Simulation summary

When a (10-10) slab of Li3LaAs2 (film thickness ~11 Å) is calculated with PBEsol+D3, the EA is 3.63 eV.